Task: estimate the MACE-MPA-0 (machine-learned potential) result for ordered Rb$_{0.75}$K$_{0.25}$I (Cmmm, #65) ((001) biaxial strain, ε = -1%).
Answer: average volume per atom 49.8 Å3/atom